Computed values

Gallium-site manganese complexed with the gallium vacancy in GaN (charge -2, spin 3/2, about Cs symmetry, nucleus: Ga with 4 N at 1.85 to 1.98 Å, 3.17 Å from the atom with the most spin, mean of 2 alike) was studied in DD-PBE0 on HSE06 geometries (remark: may be spin-contaminated), where its nuclear quadrupole coupling constant (NQCC) of gallium-69 equals -31.6 MHz and its Voronoi spin population of the atom equals 0.010 electrons.